Calculated properties

According to HSE06+SOC, holes in rhombohedral ordered CdSe0.2S0.8 (R3m, #160) has a Seebeck coefficient at 900 K (doping 1e+18 per cm³) of 579 μV/K, a Seebeck coefficient at 900 K (doping 1e+19 per cm³) of 383 μV/K, a Seebeck coefficient at 900 K (doping 1e+20 per cm³) of 202 μV/K and a Seebeck coefficient at 900 K (doping 1e+21 per cm³) of 84 μV/K.
According to r²SCAN+SOC, holes in tetragonal GaCuSr2O3S (P4/nmm, #129) (remark: The undoped crystal's own electrons and holes change the coefficient by 10 μV/K or more up to 10¹⁸ per cm³ at 900 K, and the second set's often at heavier doping and lower temperature too. Those values hang on the gap, and on giving electrons and holes the same relaxation time. r2SCAN usually makes a gap too narrow. HSE06 gives these bands a gap of 2.05 eV) has a Seebeck coefficient at 900 K (doping 1e+18 per cm³) of 674 μV/K, a Seebeck coefficient at 900 K (doping 1e+19 per cm³) of 502 μV/K, a Seebeck coefficient at 900 K (doping 1e+20 per cm³) of 304 μV/K and a Seebeck coefficient at 900 K (doping 1e+21 per cm³) of 110 μV/K.
According to HSE06+SOC, holes in trigonal Sn2HfBa3O9 (P-3m1, #164) has a Seebeck coefficient at 900 K (doping 1e+18 per cm³) of 836 μV/K, a Seebeck coefficient at 900 K (doping 1e+19 per cm³) of 638 μV/K, a Seebeck coefficient at 900 K (doping 1e+20 per cm³) of 440 μV/K and a Seebeck coefficient at 900 K (doping 1e+21 per cm³) of 243 μV/K.
According to r²SCAN+SOC, holes in orthorhombic dipotassium trisulfide (K2S3) (Cmc21, #36) has a Seebeck coefficient at 900 K (doping 1e+18 per cm³) of 774 μV/K, a Seebeck coefficient at 900 K (doping 1e+19 per cm³) of 583 μV/K, a Seebeck coefficient at 900 K (doping 1e+20 per cm³) of 385 μV/K and a Seebeck coefficient at 900 K (doping 1e+21 per cm³) of 185 μV/K.
According to r²SCAN+SOC, electrons in high-temperature clinoenstatite (MgSiO3) (C2/c) has a Seebeck coefficient at 900 K (doping 1e+18 per cm³) of -532 μV/K, a Seebeck coefficient at 900 K (doping 1e+19 per cm³) of -336 μV/K and a Seebeck coefficient at 900 K (doping 1e+20 per cm³) of -154 μV/K.
According to r²SCAN+SOC, holes in spinel dilithium tetrachlorozincate has a Seebeck coefficient at 900 K (doping 1e+18 per cm³) of 841 μV/K, a Seebeck coefficient at 900 K (doping 1e+19 per cm³) of 643 μV/K, a Seebeck coefficient at 900 K (doping 1e+20 per cm³) of 445 μV/K and a Seebeck coefficient at 900 K (doping 1e+21 per cm³) of 249 μV/K.
According to r²SCAN+SOC, holes in orthorhombic tungsten telluride (remark: The undoped crystal's own electrons and holes change the coefficient by 10 μV/K or more up to 10²⁰ per cm³ at 300 K, up to 10²¹ at 600 K and up to 10²¹ at 900 K, and the second set's often at heavier doping and lower temperature too. Those values, of which some even have their sign reversed, hang on the overlap, and on giving electrons and holes the same relaxation time. r2SCAN can close a real gap. HSE06 gives these bands no gap) has a Seebeck coefficient at 900 K (doping 1e+18 per cm³) of -31 μV/K, a Seebeck coefficient at 900 K (doping 1e+19 per cm³) of -29 μV/K, a Seebeck coefficient at 900 K (doping 1e+20 per cm³) of -13 μV/K and a Seebeck coefficient at 900 K (doping 1e+21 per cm³) of 94 μV/K.
According to r²SCAN+SOC, mobile electrons in orthorhombic Ga2Ba3N4 (Pnna, #52) has a Seebeck coefficient at 900 K (doping 1e+18 per cm³) of -536 μV/K, a Seebeck coefficient at 900 K (doping 1e+19 per cm³) of -339 μV/K, a Seebeck coefficient at 900 K (doping 1e+20 per cm³) of -159 μV/K and a Seebeck coefficient at 900 K (doping 1e+21 per cm³) of -35 μV/K.
According to r²SCAN+SOC, mobile electrons in monoclinic ordered AgAlSe0.5S1.5 (C2, #5) has a Seebeck coefficient at 900 K (doping 1e+18 per cm³) of -449 μV/K, a Seebeck coefficient at 900 K (doping 1e+19 per cm³) of -256 μV/K and a Seebeck coefficient at 900 K (doping 1e+20 per cm³) of -98 μV/K.
According to r²SCAN+SOC, holes in rhombohedral AlBiF6 (R-3, #148) (remark: The holes are so heavy that they may hop rather than move in bands, which the calculation assumes) has a Seebeck coefficient at 900 K (doping 1e+18 per cm³) of 835 μV/K, a Seebeck coefficient at 900 K (doping 1e+19 per cm³) of 636 μV/K, a Seebeck coefficient at 900 K (doping 1e+20 per cm³) of 438 μV/K and a Seebeck coefficient at 900 K (doping 1e+21 per cm³) of 237 μV/K.
According to r²SCAN+SOC, mobile electrons in tetragonal GaNi2Zr2Sb (I-42d, #122) (remark: The undoped crystal's own electrons and holes change the coefficient by 10 μV/K or more up to 10¹⁸ per cm³ at 600 K and up to 10¹⁹ at 900 K, and the second set's often at heavier doping and lower temperature too. Those values hang on the gap, and on giving electrons and holes the same relaxation time. HSE06 gives these bands a gap of 0.71 eV) has a Seebeck coefficient at 900 K (doping 1e+18 per cm³) of -286 μV/K, a Seebeck coefficient at 900 K (doping 1e+19 per cm³) of -388 μV/K, a Seebeck coefficient at 900 K (doping 1e+20 per cm³) of -315 μV/K and a Seebeck coefficient at 900 K (doping 1e+21 per cm³) of -137 μV/K.
According to r²SCAN+SOC, mobile electrons in monoclinic ordered ZnGeAs0.5P1.5 (C2, #5) has a Seebeck coefficient at 900 K (doping 1e+18 per cm³) of -704 μV/K, a Seebeck coefficient at 900 K (doping 1e+19 per cm³) of -508 μV/K, a Seebeck coefficient at 900 K (doping 1e+20 per cm³) of -314 μV/K and a Seebeck coefficient at 900 K (doping 1e+21 per cm³) of -144 μV/K.
According to HSE06+SOC, holes in L12 Al3Lu has a Seebeck coefficient at 900 K (doping 1e+18 per cm³) of 1 μV/K, a Seebeck coefficient at 900 K (doping 1e+19 per cm³) of 1 μV/K, a Seebeck coefficient at 900 K (doping 1e+20 per cm³) of 1 μV/K and a Seebeck coefficient at 900 K (doping 1e+21 per cm³) of 0 μV/K.
At the HSE06+SOC level, mobile electrons in monoclinic Cd2BiAg3O6 (C2/m, #12) shows a Seebeck coefficient at 900 K (doping 1e+18 per cm³) of -299 μV/K, a Seebeck coefficient at 900 K (doping 1e+19 per cm³) of -291 μV/K and a Seebeck coefficient at 900 K (doping 1e+20 per cm³) of -127 μV/K.
According to r²SCAN+SOC, electrons in Ag3SbSe4 (I-42m) (remark: The undoped crystal's own electrons and holes change the coefficient by 10 μV/K or more up to 10¹⁸ per cm³ at 300 K, up to 10¹⁹ at 600 K and up to 10²⁰ at 900 K, and the second set's often at heavier doping and lower temperature too. Those values hang on the gap, and on giving electrons and holes the same relaxation time. r2SCAN can close a real gap. HSE06 gives these bands a gap of 0.45 eV) has a Seebeck coefficient at 900 K (doping 1e+18 per cm³) of -38 μV/K, a Seebeck coefficient at 900 K (doping 1e+19 per cm³) of -63 μV/K and a Seebeck coefficient at 900 K (doping 1e+20 per cm³) of -141 μV/K.
At the r²SCAN+SOC level, mobile electrons in rock-salt scandium mononitride (Fm-3m, #225) (remark: The undoped crystal's own electrons and holes change the coefficient by 10 μV/K or more up to 10¹⁹ per cm³ at 600 K and up to 10¹⁹ at 900 K, and the second set's often at heavier doping and lower temperature too. Those values hang on the gap, and on giving electrons and holes the same relaxation time. r2SCAN usually makes a gap too narrow. HSE06 gives these bands a gap of 0.91 eV) shows a Seebeck coefficient at 900 K (doping 1e+18 per cm³) of -94 μV/K, a Seebeck coefficient at 900 K (doping 1e+19 per cm³) of -174 μV/K, a Seebeck coefficient at 900 K (doping 1e+20 per cm³) of -205 μV/K and a Seebeck coefficient at 900 K (doping 1e+21 per cm³) of -73 μV/K.